Calculated properties

Formula	Space group	Functional	Density [g/cm^3]	Energy relative to competing phases [meV/atom]	Density of states at the Fermi energy [per eV per atom]
V2MoO5	#12	r2SCAN+U	5.00	223	0.09